First-principles data

LaMg2Cu2 [C2/m]
functional: r²SCAN
shortest Cu–Cu bond length: 2.50 Å
shortest Mg–Cu bond length: 2.69 Å
shortest La–Cu bond length: 2.99 Å

Ti2W3Si4 [P21/c]
functional: r²SCAN
imaginary part of the interband dielectric function at 3 eV: 13
imaginary part of the interband dielectric function at 5 eV: 10

Y6IrO12 [R-3]
functional: r2SCAN shifted to the HSE06 gap
n(0): 2.19
ε_∞: 4.78
refractive index at 589 nm: 2.42
static electronic birefringence: 0.041
birefringence at a wavelength of 589 nm: 0.033
absorption threshold for vertical transitions at α = 1 μm⁻¹: 2.32 eV

La2NiNpS5 [Cmc21]
functional: r²SCAN
shortest Ni–S bond length: 2.25 Å
shortest Np–S bond length: 2.74 Å
shortest La–S bond length: 2.92 Å

LaNb2Ru2 [I4/mmm]
functional: r²SCAN
maximum ρλ over the transport axes: 17.3 ×10⁻¹⁶ Ω m²

Y8Ge5P [I-4]
functional: r²SCAN
CIELAB lightness L*: 72
color coordinate a*: 0.00
CIELAB b*: 5
CIELAB chroma: 5

ordered Ga0.5Al0.5F2 [C2/m]
functional: r2SCAN+rVV10
4s-projected electron count per Ga site in the occupied bands: 1.7
centre of gravity of the occupied Ga 4s states with respect to the top of the valence band: -1.59 eV
4p-projected electron count per Ga site in the occupied bands: 0.5
centre of gravity of the occupied Ga 4p states with respect to the top of the valence band: -3.56 eV
3p-projected electron count per Al site in the occupied bands: 0.5
centre of gravity of the occupied Al 3p states with respect to the top of the valence band: -6.14 eV

C8H12N2O8Zn [P21/c]
functional: r2SCAN+rVV10 shifted to the HSE06 gap
absorption threshold for vertical transitions at α = 1 μm⁻¹: 3.15 eV
computed optical absorption onset relative to E_g: 0.05 eV
absorption threshold for vertical transitions at α = 10 μm⁻¹: 4.45 eV
α at 589 nm (direct transitions only): 0.00 per μm
ideal solar cell efficiency η (thickness L = 0.5 μm, direct absorption): 1.4 %